Simulation summary

a substrate-free HfO₂ film 6 cation layers thick, cut parallel to the (100) plane of the antipolar Pbca crystal (10.0 × 5.2 × 5.0 Å cell setting, surface peroxide formed by adding 2 O per face per 26 Å² cell) was studied in r2SCAN+rVV10 (remark: not checked against measurements), where its separation of cation layers 1 and 2 (layer 1 at the face with the higher vacuum level) equals 2.341 Å, its separation of cation layers 2 and 3 (layer 1 at the face with the higher vacuum level) equals 2.688 Å, its separation of cation layers 3 and 4 (layer 1 at the face with the higher vacuum level) equals 2.310 Å, its separation of cation layers 4 and 5 (layer 1 at the face with the higher vacuum level) equals 2.680 Å and its separation of cation layers 5 and 6 (layer 1 at the face with the higher vacuum level) equals 2.420 Å.